Task: estimate the PBEsol result for hexagonal Ag2V3S6Se (P-62m, no. 189).
Answer: N(E) within ~0.4 eV of E_F 0.454 states/eV per atom

Task: estimate the GAM result for Ti2Ni3CuAl2 (P3m1).
Answer: N(E) within ~0.4 eV of E_F 0.716 states/eV per atom

Task: estimate the r2SCAN result for the (100) surface of Ni8Cu3 (C2/m) (7.5 Å film).
Answer: N(E) within ~0.2 eV of E_F 1.066 states/eV per atom, spin polarization near the Fermi level -74.52 % and maximum local spin moment 0.842 μB

Task: estimate the HSE06 result for a sheet of monoclinic Tl2ReBr6 (C2/m, no. 12) (1 layer) (remark: not the ground state).
Answer: effective mass of electrons 0.83 m_0

Task: estimate the HSE06 result for the (100) surface of WRu3 (I4/mmm) (9.5 Å film).
Answer: N(E) within ~0.2 eV of E_F 0.724 states/eV per atom

Task: estimate the r2SCAN+D3(BJ)-ATM result for the point defect As_S in tetragonal Rb2TaSCl5 (I4mm, no. 107) (1 in 4).
Answer: substitution energy E_sub 3.4 eV

Q: What does PBEsol give for the point defect Zr_Ga in gallium(III) antimonide (GaSb) (1 in 16) (remark: doubtful: the moment doesn't fit the electron count, so bands are partly filled on this k-mesh)?
A: The theoretical widest DOS gap near the Fermi level E_F is 0.288 eV and the theoretical HOMO-LUMO gap is 0.000 eV.
When undoped GaSb (sphalerite, F-43m) is measured, the band gap is 0.68 eV (298 K).

Task: estimate the r2SCAN result for cubic TiV2Ru (110) (F-43m, no. 216) (4.2 Å film).
Answer: N(E) within ~0.2 eV of E_F 1.226 states/eV per atom

Q: What does HSE06 give for gallium-site vanadium in alpha-gallia (R-3c, no. 167) (1 in 16)?
A: The theoretical HOMO-LUMO gap is 3.020 eV, the total spin magnetic moment of the cell is 2 μB and the maximum local spin moment is 1.645 μB.

Task: estimate the HSE06 result for tetragonal Y4AgIn (P4/mmm, no. 123).
Answer: N(E) within ~0.2 eV of E_F 1.020 states/eV per atom

Q: What does LDA (VWN) give for Na substituting for Si in C40 TaSi2 (P6422) (16.7% Na)?
A: The N(E) within ~0.4 eV of E_F is 0.477 states/eV per atom.

Q: What does PBEsol give for tetragonal Ca2Rh (101) (I4/mcm, no. 140) (6.9 Å film)?
A: The E_vac − E_F is 3.1 eV.

Q: What does HISS give for trigonal Zr2Pd3NiAl2 (11-20) (P3m1, no. 156) (10.5 Å film) (remark: doubtful: it includes the strain energy of another functional's geometry)?
A: The surface energy is 2.0 J/m².

Q: What does r2SCAN give for tetragonal RuPt (110) (P4/nmm, no. 129) (7.6 Å film)?
A: The N(E) within ~0.2 eV of E_F is 1.131 states/eV per atom.

Task: estimate the PBEsol result for trigonal HgZn2S2Se (11-20) (P3m1, no. 156) (9.9 Å film).
Answer: theoretical bandgap 1.3 eV

Q: What does r2SCAN give for the point defect V_Mn⁰ in tetragonal TaMnPt2 (P4/mmm, no. 123) (32-atom cell)?
A: The N(E) within ~0.4 eV of E_F is 0.468 states/eV per atom, the spin polarization near the Fermi level is -41.43 %, the total spin magnetic moment of the cell is 12.9 μB and the maximum local spin moment is 3.131 μB.

Task: estimate the SevenNet-0+D3(BJ) (machine-learned potential) result for the point defect V_O⁰ (next to 2 Na and 2 Zn) in monoclinic KNaZn3O4 (Cm, no. 8) (27-atom cell, from the pure elements).
Answer: defect formation enthalpy ΔH_f 4.2 eV

Task: estimate the LDA result for monoclinic Sr4Cu15AgAs8 (Cm, no. 8).
Answer: N(E) within ~0.4 eV of E_F 0.250 states/eV per atom

Task: estimate the HSE06 result for hexagonal BaCa3Pd (10-10) (P63/mmc, no. 194) (14.1 Å film) (remark: doubtful: it includes the strain energy of another functional's geometry).
Answer: surface energy 0.4 J/m²

Task: estimate the r2SCAN result for a (001)-oriented surface of monoclinic germanium ditelluride (GeTe2) (C2/c, no. 15) (17.2 Å film).
Answer: electron affinity 4.9 eV

Task: estimate the HSE06 result for orthorhombic La2Ir2Cu (100) (Immm, no. 71) (4.3 Å film) (remark: doubtful: it includes the strain energy of another functional's geometry).
Answer: surface energy 1.0 J/m²

Q: What does r2SCAN+rVV10 give for Hf2NbTe6 (C2/m)?
A: The E_f is -0.8 eV per atom.

Q: What does PBEsol give for cubic MnRhNiAl (110) (F-43m, no. 216) (4.1 Å film)?
A: The E_vac − E_F is 4.6 eV.

Task: estimate the PBEsol result for the point defect V_Y⁰ in hexagonal LaY2In6 (P6/mmm, no. 191) (27-atom cell).
Answer: N(E) within ~0.4 eV of E_F 0.580 states/eV per atom